Crystal & Space group & Theory & Absolute RPA energy difference from the rock-salt form [meV per atom] \\
\hline
wurtzite aluminum nitride & P63mc, No. 186 & derived from the RPA on a second structure type (on r2SCAN's orbitals) & 149 \\